LDA gives the (100) surface plane of Ti4CoCu3 (I4mm, tetragonal) (6.4 Å film) a work function of 4.36 eV.